DFT results

compound & space group & theory & result & expt. \\
\hline
SrCa₂PdN & P4/mmm, No. 123 & DFT-r2SCAN & NN Ca–N separation 2.38 Å; NN Sr–N separation 2.60 Å; NN Sr–Pd separation 3.36 Å & - \\
V₃S₅ & P1, No. 1 & DFT-r2SCAN & bulk modulus B 59 GPa & - \\
La2FeIr2 & Immm & DFT-r2SCAN & magnetic moment 0.00 μ_B/atom & - \\
C₉H₈ClCoN₃O₃ & Cc, No. 9 & r2SCAN+rVV10 & mean Co Bader volume 9.4 Å3; mean C Bader volume 9.3 Å3; mean O Bader volume 16.2 Å3; mean N Bader volume 12.3 Å3; mean H Bader volume 5.0 Å3; mean Cl Bader volume 32.9 Å3 & - \\
GeSb₃Te₆ & P2₁/m, No. 11 & r2SCAN+rVV10 & mean Ge Bader volume 22.6 Å3; mean Sb Bader volume 25.6 Å3; mean Te Bader volume 38.0 Å3 & - \\
MgHfAs2 & R-3m & DFT-r2SCAN & magnitude of the Hf quadrupole coupling constant 329 MHz; highest-frequency Hf NQR line 70.4 MHz; As-site Vzz -0.62 ×10²¹ V/m²; arsenic electric field gradient (EFG) asymmetry parameter 0.00; magnitude of the As quadrupole coupling constant 4.68 MHz; highest-frequency As NQR line 2.34 MHz & - \\
β-SnS & Cmcm & r2SCAN+rVV10 & Sn-site Vzz -16.8 ×10²¹ V/m²; tin electric field gradient (EFG) asymmetry parameter 0.08; S-site Vzz 0.063 ×10²¹ V/m²; sulfur electric field gradient (EFG) asymmetry parameter 0.90; magnitude of the S quadrupole coupling constant 0.105 MHz; highest-frequency S NQR line 0.059 MHz & - \\
CeAu₄Si₂ & Cmmm, No. 65 & DFT-r2SCAN & number of electrons in occupied 5d states per Ce atom 2.3; mean energy of the filled cerium 5d states measured from the Fermi level -3.17 eV; number of electrons in occupied 4f states per Ce atom 1.2; mean energy of the filled cerium 4f states measured from the Fermi level -0.44 eV; number of electrons in occupied 5d states per Au atom 9.6; mean energy of the filled gold 5d states measured from the Fermi level -5.11 eV & - \\
Zr₂VSe₄ & C2/m, No. 12 & DFT-r2SCAN & D(EF) 0.38 per eV per atom & - \\
ordered Sr₀.₅Ca₀.₅Te₀.₅Se₀.₅ & R3m, No. 160 & DFT-HSE06 & calculated band gap 2.41 eV & - \\
Sr₂CuAu₃Ge₄ & P-4m2, No. 115 & DFT-r2SCAN & wavelength at the reflectance minimum 470 nm; reflectance at the dip 36 % & - \\
ScCo₂SiB & I4mm, No. 107 & DFT-r2SCAN & reflectance (λ = 450 nm) 40 %; reflectance (λ = 550 nm) 47 %; reflectance (λ = 633 nm) 56 %; reflectance (λ = 650 nm) 56 % & - \\
Na₄Ba₃P₄ & Immm, No. 71 & r2SCAN+rVV10 & electron density-of-states effective mass 1.6 m_e; effective density of states in the conduction band at 300 K 4.9e+19 cm^-3; energy of the next conduction band above the lowest one 0.88 eV; mh* 0.67 m_e; density-of-states mass md* for holes 0.94 m_e; effective density of states in the valence band at 300 K 2.3e+19 cm^-3 & - \\
Sc2MnAl3 & P63/mmc & DFT-r2SCAN & bandwidth of hyperbolic dispersion 0.00 eV; mean imaginary dielectric constant ε₂ due to interband transitions at wavelengths of 800 to 2500 nm 36 & - \\
ThNAt & P4/nmm & r2SCAN+rVV10 shifted to the HSE06 gap & ordinary index no at 589 nm (E ⊥ c) 2.64; n (E ∥ c, λ = 589 nm) 2.50 & - \\
KPuGeO₅ & C2/c, No. 15 & DFT-r2SCAN & NN Ge–O separation 1.76 Å; NN Pu–O separation 2.06 Å; NN K–O separation 2.58 Å & - \\
NaCaRuCl₆ & P-31c, No. 163 & r2SCAN+rVV10 & E_form -1.75 eV atom⁻¹ & - \\
CrRh₂Ir & Ama2, No. 40 & DFT-r2SCAN & Cr-site Vzz 0.66 ×10²¹ V/m²; chromium electric field gradient (EFG) asymmetry parameter 0.44; magnitude of the Cr quadrupole coupling constant 2.38 MHz; highest-frequency Cr NQR line 1.23 MHz & - \\
MgFeAl₄ & Pmma, No. 51 & DFT-r2SCAN & Mg-site Vzz -1.24 ×10²¹ V/m²; magnesium electric field gradient (EFG) asymmetry parameter 0.24; magnitude of the Mg quadrupole coupling constant 5.98 MHz; highest-frequency Mg NQR line 1.77 MHz; Fe-site Vzz 4.07 ×10²¹ V/m²; iron electric field gradient (EFG) asymmetry parameter 0.51 & - \\
Zn₈O₂(BO₃)₃(OH)₃ & R32, No. 155 & DFT-r2SCAN & E_above_hull 30 meV/atom; cohesive energy Ec 4.54 eV atom⁻¹; D_calc 3.87 g/cm³ & density = 3.956 g/cm³ (X-ray density, X-ray diffraction) \\
BaCu₂In₅ & Immm, No. 71 & DFT-r2SCAN & magnitude of the Cu quadrupole coupling constant 4.51 MHz; highest-frequency Cu NQR line 2.27 MHz & - \\
NbVB₄ & P6/mmm, No. 191 & DFT-r2SCAN & atomic volume 8.5 Å³ per atom & - \\
EuCm₃V₄O₁₆ & C222, No. 21 & r2SCAN shifted to the HSE06 gap & long-wavelength refractive index 1.99; electronic contribution to the dielectric constant 3.97; n at 589 nm 2.04; optical anisotropy Δn in the long-wavelength limit 0.137; Δn at 589 nm 0.151; constringence 20 & - \\
Ba₄Zr₃O₁₀ & I4/mmm, No. 139 & r2SCAN + spin-orbit coupling & valence-band spin splitting 0.00 meV; coefficient α of the SOC-induced valence-band spin splitting 0.00 eV Å; conduction-band spin splitting 0.00 meV; conduction-band spin-splitting coefficient α 0.00 eV Å & - \\